Simulation summary

Compound	Method	Rh-C distance in the transition state (breaking bond) [Å]	C-H distance in the transition state (forming bond) [Å]	Magnitude of the transition state's imaginary frequency (rigid slab) [cm-1]	Net Bader charge on the adsorbate in the transition state [e]	Zero-point correction to the forward barrier [eV]
the reaction Rh(CH3)Cl2* + H* → RhCl2* + CH4* on Rh(111)	rev-vdW-DF2	2.12	1.67	702	-0.32	0.03